Simulation summary

Sc₂HfN in Immm | r²SCAN | surface energy of the lowest termination of the easiest face at the N-rich limit 1.36 J/m² | work function of the lowest termination of the easiest face at the N-rich limit 3.28 eV
YZr₃N₄ in Pm3̄m | r²SCAN | surface energy of the lowest termination of the easiest face at the N-rich limit 1.22 J/m² | work function of the lowest termination of the easiest face at the N-rich limit 1.60 eV
Hf12ZrN7 in R-3 | r²SCAN | surface energy of the lowest termination of the easiest face at the N-rich limit 1.71 J/m² | work function of the lowest termination of the easiest face at the N-rich limit 3.38 eV
Zr₃SnN in Cmcm | r²SCAN | surface energy of the lowest termination of the easiest face at the N-rich limit 1.45 J/m² | work function of the lowest termination of the easiest face at the N-rich limit 3.83 eV
ScZr₄N₅ in I4/m | r²SCAN | surface energy of the lowest termination of the easiest face at the N-rich limit 1.46 J/m²
Ti₅N₂ in C2/c | r²SCAN | surface energy of the lowest termination of the easiest face at the N-rich limit 2.22 J/m²
Hf₃ZnN in Cmcm | r²SCAN | surface energy of the lowest termination of the easiest face at the N-rich limit 1.95 J/m² | work function of the lowest termination of the easiest face at the N-rich limit 3.91 eV
InZr₆N₄ in Cmcm | r²SCAN | surface energy of the lowest termination of the easiest face at the N-rich limit 1.29 J/m² | work function of the lowest termination of the easiest face at the N-rich limit 4.04 eV